rev-vdW-DF2 run on I atom transfer from adsorbed WO2I2 to the Si-terminated (112) surface of tetragonal WSi2, leaving WO2I* (remark: the saddle is mainly another motion than the bond's breaking) finished: W-I bond length in the transition state (breaking bond) = 3.01 angstrom, absolute value of the transition-state imaginary frequency, frozen slab = 74 1/cm, Bader charge on the adsorbate in the transition state (net) = -2.67 e, ZPE(TS) − ZPE(reactant state) = -0.01 eV